Simulation summary

gallium nitride (GaN), complex formed by P at the N position and interstitial F, charge 0, spin 1/2, about Cs symmetry, nucleus: Ga with 3 N at 1.91 to 1.93 Å and 1 P at 2.27 Å, 2.27 Å from the atom with the most spin / DD-PBE0 on HSE06 geometries (remark: this charge is never the stable one; the isotropic part lacks core polarization) / A_iso(⁶⁹Ga): 107 MHz / ⁶⁹Ga anisotropic hyperfine parameter b (A∥ = a + 2b): 54.9 MHz